Relaxed structures from a DFT study of Bi on Cd's site in CdTe (F-43m)

They can include metastable forms and reference structures, such as a clean host or a free molecule. Learned potentials proposed many of the starting structures, and made any amorphous part.

A periodic cell (BiCd127Te128, charge +1), relaxed in HSE06:
256
Lattice="-13.1276 13.1276 13.1276 13.1276 -13.1276 13.1276 13.1276 13.1276 -13.1276" pbc="T T T"
Cd 13.125 9.85 -9.85
Cd 9.851 13.129 -9.843
Te 8.21 8.2 -8.2
Te 14.771 8.212 -8.212
Te 11.487 11.487 -8.204
Te 8.206 14.766 -8.203
Cd 6.563 6.564 -6.564
Cd 13.124 6.58 -6.58
Cd 9.847 9.848 -6.564
Cd 6.579 13.13 -6.547
Te 8.205 4.922 -4.922
Te 14.781 4.943 -4.944
Te 4.926 8.2 -4.917
Te 11.489 8.207 -4.924
Te 8.211 11.483 -4.915
Te 4.924 14.766 -4.92
Te 8.2 18.046 -4.927
Cd 6.548 3.291 -3.292
Cd 13.087 3.346 -3.346
Cd 19.707 3.284 -3.284
Cd 3.278 6.564 -3.279
Cd 9.835 6.579 -3.292
Cd 16.412 6.58 -3.284
Cd 6.563 9.848 -3.279
Cd 13.126 9.853 -3.284
Cd 3.284 13.129 -3.275
Cd 9.849 13.13 -3.278
Cd 6.564 16.408 -3.279
Cd 3.279 19.692 -3.279
Te 14.875 1.744 -1.747
Te 18.071 4.944 -1.653
Te 1.639 1.639 -1.639
Te 8.189 1.64 -1.641
Te 21.338 1.643 -1.643
Te 4.92 4.923 -1.638
Te 11.487 4.939 -1.642
Te 1.64 8.204 -1.639
Te 8.203 8.207 -1.638
Te 14.77 8.212 -1.643
Te 4.923 11.486 -1.639
Te 11.488 11.487 -1.64
Te 1.639 14.767 -1.641
Te 8.204 14.768 -1.641
Te 4.915 18.044 -1.644
Cd -0.002 0 0
Cd 6.537 0 0
Bi 13.13 -0.001 -0.001
Cd 19.717 -0.001 0
Cd 3.274 3.284 -0.002
Cd 9.783 3.345 -0.043
Cd 16.474 3.347 0.042
Cd -0.001 6.564 0
Cd 6.548 6.579 -0.003
Cd 13.128 6.591 0
Cd 3.278 9.849 -0.002
Cd 9.843 9.852 -0.002
Cd 0 13.127 0
Cd 6.563 13.128 0
Cd 3.278 16.406 0.001
Cd 9.843 16.403 0.001
Cd -0.001 19.691 0
Cd 6.547 19.676 0.003
Cd 3.274 22.971 0.002
Te 1.639 -1.64 1.639
Te 8.188 -1.642 1.641
Te 21.338 -1.644 1.643
Te 4.915 1.642 1.642
Te 18.066 1.641 1.641
Te 24.613 1.639 1.639
Te 1.638 4.923 1.64
Te 14.769 4.939 1.641
Te -1.642 8.204 1.64
Te 4.916 8.211 1.643
Te 11.484 8.212 1.643
Te 1.639 11.488 1.64
Te 8.204 11.488 1.64
Te -1.64 14.767 1.641
Te 4.923 14.769 1.639
Te 8.203 18.048 1.638
Te 1.64 18.051 1.639
Te -1.64 21.332 1.641
Te 4.919 21.331 1.638
Te 14.871 -1.747 1.744
Te 11.384 1.74 1.744
Te 8.185 4.942 1.652
Cd 6.547 -3.292 3.292
Cd 13.084 -3.349 3.349
Cd 19.708 -3.285 3.285
Cd 3.274 -0.002 3.284
Cd 9.78 -0.044 3.348
Cd 16.474 0.041 3.346
Cd 0 3.278 3.277
Cd 6.547 3.283 3.283
Cd 13.17 3.345 3.345
Cd 19.706 3.292 3.293
Cd -3.28 6.565 3.279
Cd 3.279 6.562 3.278
Cd 9.844 6.579 3.283
Cd 16.419 6.58 3.292
Cd 0.001 9.843 3.275
Cd 6.564 9.847 3.278
Cd 13.129 9.852 3.284
Cd 3.284 13.126 3.274
Cd 9.849 13.126 3.277
Cd -0.002 16.412 3.275
Cd 6.563 16.407 3.279
Cd -3.28 19.691 3.279
Cd 3.278 19.691 3.279
Te 8.205 -4.922 4.922
Te 14.781 -4.945 4.944
Te 18.07 -1.654 4.943
Te 4.92 -1.638 4.924
Te 11.486 -1.642 4.94
Te 1.638 1.641 4.922
Te 14.769 1.64 4.938
Te 8.184 1.653 4.943
Te -1.645 4.916 4.915
Te 4.918 4.925 4.925
Te 11.475 4.942 4.942
Te 18.05 4.923 4.923
Te 1.638 8.203 4.919
Te 8.201 8.209 4.925
Te 14.765 8.207 4.924
Te -1.643 11.484 4.916
Te 4.924 11.489 4.919
Te 11.486 11.488 4.923
Te 1.643 14.771 4.915
Te 8.212 14.772 4.915
Te -1.638 18.052 4.921
Te 4.926 18.054 4.917
Cd 0.003 6.548 6.547
Cd -3.285 9.843 6.547
Cd 3.293 9.834 6.546
Cd 0.001 13.127 6.537
Cd 6.58 13.124 6.547
Cd -3.292 16.419 6.548
Cd 3.284 16.412 6.547
Cd 6.562 -6.564 6.565
Cd 13.123 -6.581 6.581
Cd 3.278 -3.279 6.564
Cd 9.835 -3.293 6.581
Cd 16.412 -3.285 6.581
Cd -0.001 0 6.564
Cd 6.547 -0.003 6.579
Cd 13.128 0 6.59
Cd -3.28 3.28 6.564
Cd 3.279 3.278 6.562
Cd 9.844 3.284 6.579
Cd 16.419 3.292 6.58
Cd -6.564 6.565 6.565
Cd 6.565 6.562 6.562
Cd 13.13 6.579 6.579
Cd 9.848 9.847 6.562
Te 8.209 -8.201 8.201
Te 14.771 -8.213 8.213
Te 4.926 -4.917 8.201
Te 11.488 -4.925 8.208
Te 1.64 -1.639 8.204
Te 8.203 -1.638 8.207
Te 14.77 -1.643 8.212
Te -1.642 1.64 8.204
Te 4.915 1.644 8.211
Te 11.485 1.642 8.211
Te 1.638 4.92 8.202
Te 8.201 4.925 8.209
Te 14.766 4.924 8.207
Te -1.653 8.185 8.184
Te 4.923 8.204 8.204
Te 11.483 8.211 8.211
Te 18.045 8.202 8.201
Te -4.942 11.475 8.185
Te 1.642 11.486 8.187
Te 8.207 11.488 8.203
Te 14.766 11.487 8.204
Te -1.64 14.769 8.189
Te 4.944 14.781 8.183
Cd 9.847 -6.565 9.849
Cd 6.562 -3.279 9.849
Cd 3.277 -0.001 9.849
Cd 0.001 3.275 9.843
Cd 6.564 3.278 9.847
Cd -3.284 6.547 9.843
Cd 3.292 6.547 9.834
Cd 9.848 6.562 9.847
Cd -6.581 9.844 9.843
Cd 0.043 9.781 9.78
Cd 6.58 9.834 9.834
Cd 13.128 9.849 9.849
Cd 3.348 13.085 9.779
Cd 9.851 13.126 9.843
Cd -3.345 13.17 9.781
Cd 13.125 -9.85 9.85
Cd 13.125 -3.285 9.853
Cd 9.843 -0.002 9.852
Cd 13.129 3.284 9.852
Te -1.743 11.382 11.385
Te 11.487 -8.205 11.487
Te 8.211 -4.915 11.484
Te 4.922 -1.639 11.487
Te 11.488 -1.64 11.487
Te 1.639 1.641 11.488
Te 8.204 1.641 11.488
Te -1.643 4.916 11.484
Te 4.924 4.92 11.489
Te 11.486 4.923 11.488
Te -4.944 8.184 11.474
Te 1.642 8.187 11.486
Te 8.207 8.202 11.489
Te 14.766 8.205 11.486
Te -8.213 11.484 11.485
Te 4.939 11.485 11.486
Te 11.485 11.488 11.488
Cd 9.851 -9.843 13.129
Cd 6.579 -6.547 13.131
Cd 3.284 -3.275 13.129
Cd 9.849 -3.278 13.129
Cd 0 0 13.128
Cd 6.563 0 13.128
Cd 3.284 3.275 13.126
Cd 9.849 3.278 13.126
Cd 0 6.537 13.127
Cd 6.58 6.546 13.125
Cd 3.348 9.779 13.085
Cd 9.851 9.842 13.126
Cd -3.348 9.779 13.171
Te 8.206 -8.203 14.766
Te 4.924 -4.92 14.766
Te 1.639 -1.64 14.767
Te 8.204 -1.641 14.767
Te -1.64 1.641 14.767
Te 4.923 1.64 14.769
Te 1.643 4.916 14.771
Te 8.212 4.915 14.772
Te -1.641 8.188 14.769
Te 4.943 8.183 14.781
Cd 6.564 -3.278 16.407
Cd 3.277 0.002 16.406
Cd 9.843 0.001 16.403
Cd -0.002 3.275 16.412
Cd 6.563 3.279 16.407
Cd -3.293 6.547 16.42
Cd 3.284 6.546 16.413
Te 8.2 -4.926 18.045
Te 4.915 -1.644 18.044
Te 8.203 1.638 18.048
Te 1.64 1.64 18.051
Te -1.639 4.92 18.052
Te 4.926 4.917 18.055
Cd 3.279 -3.279 19.692
Cd -0.001 0 19.692
Cd 6.548 0.003 19.676
Cd -3.281 3.279 19.692
Cd 3.278 3.279 19.692
Te -1.641 1.641 21.332
Te 4.92 1.638 21.331
Cd 3.274 0.001 22.971

A periodic cell (BiCd127Te128, charge +1), relaxed in DD-r2SCAN (13.3% exact exchange):
256
Lattice="-13.0835 13.0835 13.0835 13.0835 -13.0835 13.0835 13.0835 13.0835 -13.0835" pbc="T T T"
Cd 13.082 9.817 -9.817
Cd 9.819 13.085 -9.81
Te 8.183 8.172 -8.173
Te 14.722 8.185 -8.185
Te 11.449 11.448 -8.177
Te 8.179 14.715 -8.176
Cd 13.08 6.559 -6.559
Cd 6.542 6.541 -6.542
Cd 9.815 9.815 -6.542
Cd 6.559 13.086 -6.524
Te 8.178 4.905 -4.905
Te 14.732 4.928 -4.929
Te 4.911 8.172 -4.9
Te 11.451 8.179 -4.907
Te 8.185 11.444 -4.898
Te 4.907 14.716 -4.904
Te 8.173 17.983 -4.911
Cd 6.526 3.28 -3.28
Cd 13.042 3.338 -3.338
Cd 19.643 3.274 -3.274
Cd 3.268 6.542 -3.268
Cd 9.803 6.557 -3.28
Cd 16.358 6.559 -3.274
Cd 6.541 9.815 -3.268
Cd 13.082 9.819 -3.273
Cd 3.273 13.085 -3.264
Cd 9.817 13.085 -3.266
Cd 6.542 16.351 -3.268
Cd 3.268 19.625 -3.268
Te 14.827 1.743 -1.744
Te 1.635 1.633 -1.634
Te 8.161 1.635 -1.635
Te 21.268 1.637 -1.638
Te 4.904 4.907 -1.632
Te 11.448 4.922 -1.635
Te 18.012 4.928 -1.649
Te 1.635 8.176 -1.634
Te 8.176 8.179 -1.632
Te 14.721 8.184 -1.638
Te 4.907 11.448 -1.634
Te 11.45 11.448 -1.634
Te 1.634 14.717 -1.635
Te 8.177 14.717 -1.635
Te 4.898 17.981 -1.639
Te 1.634 21.26 -1.635
Cd 0 0 0
Cd 6.514 0 0
Bi 13.084 0 0
Cd 19.652 0 0
Cd 3.264 3.273 -0.001
Cd 9.746 3.337 -0.042
Cd 16.421 3.337 0.042
Cd 0 6.541 0
Cd 6.524 6.559 -0.003
Cd 13.083 6.569 0
Cd 3.266 9.817 -0.001
Cd 9.81 9.819 -0.001
Cd 0 13.083 0
Cd 6.542 13.083 0
Cd 3.266 16.35 0.002
Cd 9.81 16.347 0.002
Cd 0 19.625 0
Cd 6.524 19.608 0.003
Cd 3.264 22.893 0.002
Te 1.635 -1.634 1.634
Te 8.161 -1.635 1.635
Te 21.268 -1.638 1.638
Te -1.635 1.633 1.634
Te 4.899 1.637 1.638
Te 18.005 1.635 1.635
Te 1.634 4.906 1.636
Te 8.155 4.928 1.649
Te 14.718 4.922 1.635
Te -1.635 8.176 1.634
Te 4.898 8.185 1.639
Te 11.446 8.184 1.638
Te 1.634 11.449 1.636
Te 8.177 11.449 1.636
Te -1.634 14.717 1.636
Te 4.907 14.719 1.634
Te 1.635 17.99 1.634
Te 8.176 17.987 1.633
Te -1.634 21.26 1.636
Te 4.904 21.259 1.633
Te 14.826 -1.744 1.743
Te 11.34 1.742 1.743
Cd 6.526 -3.281 3.281
Cd 13.041 -3.338 3.338
Cd 19.642 -3.274 3.274
Cd 3.264 -0.002 3.274
Cd 9.745 -0.043 3.338
Cd 16.421 0.042 3.337
Cd 0.002 3.266 3.267
Cd 6.524 3.274 3.274
Cd 13.125 3.337 3.337
Cd 19.641 3.28 3.281
Cd -3.268 6.542 3.268
Cd 3.268 6.541 3.268
Cd 9.809 6.559 3.274
Cd 16.364 6.557 3.281
Cd 0.001 9.81 3.264
Cd 6.542 9.815 3.268
Cd 13.085 9.819 3.274
Cd 3.273 13.082 3.264
Cd 9.817 13.081 3.267
Cd -0.002 16.356 3.264
Cd 6.542 16.351 3.268
Cd -3.268 19.625 3.268
Cd 3.268 19.625 3.268
Te 8.178 -4.905 4.905
Te 14.732 -4.929 4.929
Te 4.904 -1.633 4.908
Te 11.448 -1.635 4.923
Te 18.012 -1.649 4.928
Te 1.634 1.635 4.907
Te 8.155 1.648 4.929
Te 14.718 1.635 4.922
Te -1.639 4.898 4.899
Te 4.9 4.91 4.911
Te 11.435 4.928 4.928
Te 17.988 4.905 4.905
Te 1.632 8.176 4.904
Te 8.173 8.183 4.911
Te 14.716 8.179 4.908
Te -1.638 11.445 4.9
Te 11.448 11.449 4.907
Te 4.907 11.451 4.904
Te 1.638 14.721 4.9
Te 8.186 14.722 4.898
Te -1.633 17.991 4.904
Te 4.911 17.994 4.9
Cd 6.542 -6.542 6.542
Cd 3.268 -3.269 6.542
Cd 0 -0.001 6.542
Cd -3.268 3.268 6.542
Cd 3.268 3.268 6.542
Cd -6.542 6.541 6.542
Cd 0.003 6.524 6.525
Cd 6.542 6.541 6.542
Cd -3.274 9.809 6.525
Cd 3.28 9.803 6.526
Cd 9.815 9.815 6.542
Cd 0 13.083 6.515
Cd 6.559 13.08 6.525
Cd -3.281 16.364 6.526
Cd 3.274 16.357 6.525
Cd 13.08 -6.559 6.559
Cd 9.803 -3.281 6.558
Cd 16.357 -3.274 6.559
Cd 6.524 -0.003 6.559
Cd 13.083 0 6.569
Cd 9.809 3.274 6.559
Cd 16.364 3.28 6.557
Cd 13.086 6.558 6.559
Te 8.183 -8.173 8.173
Te 14.722 -8.186 8.186
Te 4.911 -4.901 8.173
Te 11.451 -4.908 8.18
Te 1.635 -1.635 8.177
Te 8.176 -1.633 8.18
Te 14.721 -1.638 8.184
Te -1.636 1.633 8.177
Te 4.898 1.638 8.186
Te 11.445 1.638 8.184
Te 1.632 4.904 8.176
Te 8.173 4.91 8.184
Te 14.716 4.907 8.179
Te -1.649 8.155 8.155
Te 4.905 8.178 8.179
Te 11.444 8.185 8.186
Te 17.984 8.172 8.173
Te -4.928 11.435 8.156
Te 1.635 11.448 8.162
Te 8.179 11.451 8.176
Te -1.635 14.718 8.162
Te 4.929 14.732 8.155
Cd 0.042 9.746 9.746
Cd 3.338 13.041 9.746
Cd -3.338 13.125 9.746
Cd 13.082 -9.817 9.817
Cd 9.815 -6.542 9.816
Cd 6.541 -3.269 9.816
Cd 13.082 -3.274 9.82
Cd 3.266 -0.002 9.817
Cd 9.81 -0.002 9.82
Cd 0.001 3.264 9.81
Cd 6.542 3.268 9.816
Cd 13.085 3.273 9.82
Cd -3.274 6.524 9.81
Cd 3.28 6.526 9.803
Cd 9.815 6.541 9.816
Cd -6.559 9.809 9.81
Cd 6.557 9.803 9.803
Cd 13.085 9.817 9.817
Cd 9.819 13.082 9.81
Te -1.743 11.34 11.341
Te 11.45 -8.177 11.448
Te 8.185 -4.898 11.445
Te 4.907 -1.634 11.448
Te 11.45 -1.634 11.448
Te 8.177 1.635 11.45
Te -1.638 4.899 11.446
Te 11.448 4.906 11.45
Te -4.928 8.155 11.435
Te 1.635 8.161 11.449
Te -8.184 11.445 11.446
Te 4.922 11.448 11.449
Te 11.448 11.449 11.45
Te 1.634 1.635 11.45
Te 4.907 4.904 11.451
Te 8.179 8.176 11.451
Cd 3.337 9.746 13.041
Cd 9.819 -9.811 13.085
Cd 6.559 -6.525 13.087
Cd 3.273 -3.265 13.085
Cd 9.817 -3.267 13.086
Cd 0 -0.001 13.084
Cd 6.542 0 13.084
Cd 3.273 3.264 13.082
Cd 9.817 3.266 13.082
Cd 0 6.514 13.084
Cd 6.559 6.524 13.081
Cd -3.338 9.745 13.126
Cd 9.819 9.81 13.082
Te 8.179 -8.177 14.716
Te 4.907 -4.905 14.716
Te 1.634 -1.636 14.718
Te 8.177 -1.636 14.718
Te -1.634 1.635 14.717
Te 4.907 1.634 14.719
Te 1.638 4.899 14.721
Te 8.185 4.898 14.723
Te -1.635 8.161 14.719
Te 4.928 8.155 14.732
Cd 9.81 0.001 16.348
Cd 6.542 -3.269 16.352
Cd 3.266 0.001 16.35
Cd -0.001 3.264 16.357
Cd 6.541 3.268 16.352
Cd -3.281 6.525 16.364
Cd 3.274 6.524 16.358
Te 8.173 -4.911 17.984
Te 4.898 -1.639 17.982
Te 1.635 1.634 17.99
Te 8.176 1.632 17.988
Te -1.632 4.904 17.991
Te 4.911 4.9 17.994
Cd 3.268 -3.269 19.626
Cd 0 0 19.625
Cd 6.524 0.003 19.608
Cd -3.268 3.268 19.626
Cd 3.268 3.268 19.625
Te 1.634 -1.636 21.26
Te -1.634 1.635 21.261
Te 4.904 1.632 21.26
Cd 3.264 0.001 22.894

A periodic cell (BiCd127Te128, charge +1), relaxed in r2SCAN:
256
Lattice="-13.1149 13.1149 13.1149 13.1149 -13.1149 13.1149 13.1149 13.1149 -13.1149" pbc="T T T"
Cd 13.113 9.84 -9.841
Cd 9.843 13.116 -9.833
Te 8.203 8.192 -8.193
Te 14.758 8.205 -8.205
Te 11.477 11.475 -8.196
Te 8.199 14.751 -8.196
Cd 6.557 6.557 -6.558
Cd 13.111 6.575 -6.575
Cd 9.839 9.838 -6.558
Cd 6.575 13.118 -6.54
Te 8.197 4.917 -4.917
Te 14.768 4.941 -4.941
Te 4.922 8.192 -4.912
Te 11.478 8.199 -4.919
Te 8.205 11.472 -4.91
Te 4.919 14.751 -4.916
Te 8.192 18.026 -4.922
Cd 6.542 3.288 -3.288
Cd 13.072 3.346 -3.346
Cd 19.69 3.281 -3.282
Cd 3.276 6.557 -3.276
Cd 9.826 6.572 -3.288
Cd 16.397 6.574 -3.282
Cd 6.557 9.839 -3.276
Cd 13.113 9.842 -3.281
Cd 3.281 13.116 -3.272
Cd 9.841 13.116 -3.274
Cd 6.558 16.39 -3.276
Cd 3.276 19.672 -3.276
Te 14.866 1.751 -1.751
Te 18.056 4.94 -1.653
Te 1.64 1.637 -1.638
Te 8.18 1.639 -1.639
Te 21.319 1.642 -1.642
Te 4.916 4.919 -1.636
Te 11.475 4.934 -1.639
Te 1.639 8.196 -1.638
Te 8.195 8.199 -1.636
Te 14.757 8.203 -1.642
Te 4.918 11.475 -1.638
Te 11.477 11.475 -1.638
Te 1.638 14.752 -1.639
Te 8.196 14.752 -1.639
Te 4.91 18.024 -1.642
Te 1.638 21.311 -1.639
Cd 0 0 0
Cd 6.529 0 0
Bi 13.114 0.001 0
Cd 19.7 0 0
Cd 3.272 3.281 -0.001
Cd 9.769 3.345 -0.042
Cd 16.46 3.345 0.042
Cd 0 6.557 0
Cd 6.54 6.575 -0.003
Cd 13.115 6.584 0
Cd 3.274 9.84 -0.002
Cd 9.833 9.842 -0.001
Cd 0 13.115 0
Cd 6.557 13.114 0
Cd 3.274 16.388 0.002
Cd 9.833 16.386 0.002
Cd 0 19.672 0
Cd 6.54 19.654 0.003
Cd 3.272 22.948 0.002
Te 1.64 -1.638 1.638
Te 8.18 -1.639 1.639
Te 21.319 -1.642 1.642
Te -1.639 1.637 1.638
Te 4.911 1.642 1.642
Te 18.049 1.639 1.639
Te 1.638 4.918 1.64
Te 14.754 4.934 1.639
Te -1.639 8.196 1.638
Te 4.909 8.205 1.643
Te 11.473 8.203 1.642
Te 1.637 11.477 1.64
Te 8.196 11.476 1.64
Te -1.638 14.752 1.639
Te 4.918 14.754 1.638
Te 1.639 18.033 1.638
Te 8.196 18.03 1.637
Te -1.638 21.311 1.64
Te 4.916 21.31 1.637
Te 14.863 -1.75 1.75
Te 8.174 4.941 1.653
Te 11.363 1.75 1.751
Cd 6.542 -3.289 3.289
Cd 13.072 -3.346 3.346
Cd 19.689 -3.282 3.282
Cd 3.272 -0.002 3.282
Cd 9.768 -0.043 3.346
Cd 16.459 0.042 3.345
Cd 0.002 3.274 3.275
Cd 6.54 3.282 3.282
Cd 13.156 3.345 3.346
Cd 19.688 3.288 3.288
Cd -3.276 6.557 3.277
Cd 3.276 6.557 3.277
Cd 9.833 6.574 3.282
Cd 16.403 6.572 3.289
Cd 0.001 9.833 3.272
Cd 6.557 9.838 3.276
Cd 13.116 9.842 3.281
Cd 3.281 13.113 3.272
Cd 9.841 13.112 3.274
Cd -0.002 16.396 3.272
Cd 6.557 16.39 3.276
Cd -3.276 19.672 3.276
Cd 3.276 19.671 3.276
Te 8.198 -4.918 4.917
Te 14.767 -4.941 4.94
Te 18.055 -1.653 4.94
Te 4.916 -1.637 4.92
Te 11.476 -1.639 4.935
Te 1.638 1.639 4.919
Te 14.753 1.639 4.935
Te 8.174 1.653 4.941
Te -1.642 4.909 4.91
Te 4.912 4.922 4.923
Te 11.462 4.94 4.941
Te 18.032 4.916 4.917
Te 1.636 8.196 4.916
Te 8.192 8.203 4.923
Te 14.751 8.198 4.919
Te -1.642 11.473 4.911
Te 4.919 11.478 4.916
Te 11.476 11.476 4.919
Te 1.642 14.756 4.911
Te 8.205 14.757 4.91
Te -1.637 18.034 4.916
Te 4.923 18.037 4.912
Cd 0.003 6.54 6.541
Cd -3.282 9.833 6.541
Cd 3.288 9.826 6.543
Cd 0 13.115 6.53
Cd 6.575 13.111 6.54
Cd -3.289 16.403 6.542
Cd 3.282 16.396 6.54
Cd 6.557 -6.558 6.558
Cd 13.112 -6.575 6.575
Cd 3.276 -3.277 6.558
Cd 9.826 -3.289 6.573
Cd 16.396 -3.282 6.574
Cd 0 -0.001 6.558
Cd 6.54 -0.004 6.575
Cd 13.115 0 6.585
Cd -3.276 3.276 6.558
Cd 3.276 3.276 6.558
Cd 9.833 3.282 6.575
Cd 16.403 3.288 6.573
Cd -6.557 6.557 6.558
Cd 6.557 6.557 6.558
Cd 13.118 6.574 6.575
Cd 9.839 9.838 6.558
Te 8.203 -8.193 8.192
Te 14.758 -8.205 8.205
Te 4.923 -4.913 8.193
Te 11.478 -4.92 8.199
Te 1.639 -1.639 8.197
Te 8.196 -1.637 8.2
Te 14.756 -1.642 8.204
Te -1.639 1.637 8.197
Te 4.91 1.642 8.206
Te 11.473 1.642 8.205
Te 1.636 4.915 8.196
Te 8.192 4.922 8.204
Te 14.751 4.919 8.199
Te -1.653 8.174 8.175
Te 4.917 8.198 8.199
Te 11.472 8.205 8.205
Te 18.027 8.192 8.193
Te -4.941 11.462 8.175
Te 1.639 11.476 8.181
Te 8.199 11.478 8.196
Te -1.639 14.754 8.181
Te 4.941 14.767 8.174
Cd 13.113 -9.841 9.841
Cd 9.839 -6.558 9.839
Cd 6.557 -3.277 9.839
Cd 13.113 -3.282 9.843
Cd 3.274 -0.003 9.841
Cd 9.833 -0.002 9.843
Cd 0.001 3.271 9.834
Cd 6.557 3.276 9.839
Cd 13.116 3.281 9.843
Cd -3.282 6.54 9.833
Cd 3.288 6.542 9.827
Cd 9.839 6.557 9.839
Cd -6.575 9.833 9.833
Cd 0.042 9.77 9.77
Cd 6.573 9.827 9.827
Cd 13.117 9.84 9.841
Cd 3.346 13.073 9.769
Cd 9.843 13.113 9.834
Cd -3.346 13.157 9.77
Te -1.75 11.365 11.366
Te 11.477 -8.197 11.476
Te 8.205 -4.91 11.472
Te 4.918 -1.639 11.476
Te 11.477 -1.638 11.476
Te 1.638 1.638 11.477
Te 8.196 1.639 11.477
Te -1.642 4.91 11.473
Te 4.919 4.916 11.479
Te 11.475 4.918 11.477
Te -4.941 8.174 11.462
Te 1.638 8.18 11.476
Te 8.199 8.196 11.479
Te -8.204 11.473 11.473
Te 4.934 11.476 11.476
Te 11.476 11.477 11.477
Cd 9.843 -9.834 13.117
Cd 6.575 -6.54 13.118
Cd 3.281 -3.273 13.117
Cd 9.841 -3.275 13.117
Cd 0 -0.001 13.115
Cd 6.557 -0.001 13.115
Cd 3.281 3.271 13.113
Cd 9.84 3.274 13.113
Cd 0 6.529 13.115
Cd 6.574 6.54 13.112
Cd 3.344 9.77 13.073
Cd 9.843 9.833 13.114
Cd -3.346 9.769 13.158
Te 8.199 -8.196 14.752
Te 4.919 -4.917 14.752
Te 1.638 -1.64 14.753
Te 8.196 -1.64 14.753
Te -1.638 1.638 14.753
Te 4.918 1.637 14.754
Te 1.642 4.91 14.757
Te 8.205 4.91 14.758
Te -1.639 8.18 14.754
Te 4.94 8.175 14.767
Cd 6.558 -3.277 16.391
Cd 3.274 0.001 16.389
Cd 9.833 0.001 16.387
Cd -0.002 3.271 16.396
Cd 6.557 3.276 16.391
Cd -3.289 6.541 16.403
Cd 3.282 6.54 16.396
Te 8.192 -4.923 18.027
Te 4.91 -1.643 18.025
Te 1.64 1.637 18.033
Te 8.195 1.636 18.031
Te -1.636 4.915 18.034
Te 4.922 4.912 18.037
Cd 3.276 -3.277 19.673
Cd 0 -0.001 19.672
Cd 6.54 0.003 19.655
Cd -3.276 3.275 19.673
Cd 3.276 3.276 19.672
Te 1.638 -1.64 21.311
Te -1.637 1.639 21.311
Te 4.916 1.636 21.311
Cd 3.272 0.001 22.949
